{"formula": "Cd₂BeO₃ (cadmium beryllium oxide)", "sg": "Cmc2₁, No. 36", "case": "Li atom occupying a Be lattice site (Li_Be)", "xc": "r2SCAN with HSE06 band edges", "photoluminescence linewidth at 300 K for recombination of a conduction-band electron with the defect in charge state 0 [eV]": 0.59}
{"formula": "chalcopyrite AgAlS₂", "case": "Cr atom occupying an Al lattice site (Cr_Al)", "xc": "r2SCAN with HSE06 band edges", "full width at half maximum of the emission band at 300 K for hole capture at charge -1 [eV]": 0.33}
{"formula": "alpha-AlF₃", "sg": "R-3c, No. 167", "case": "Ge atom occupying an Al lattice site (Ge_Al)", "xc": "r2SCAN with HSE06 band edges", "remark": "further charges may be stable", "full width at half maximum of the emission band at 300 K for hole capture at charge -1 [eV]": 0.96}
{"formula": "BeO (beryllium oxide)", "sg": "P4₂/mnm, No. 136", "case": "S atom occupying an O lattice site (S_O)", "xc": "r2SCAN with HSE06 band edges", "photoluminescence linewidth at 300 K for recombination of a conduction-band electron with the defect in charge state +1 [eV]": 0.86}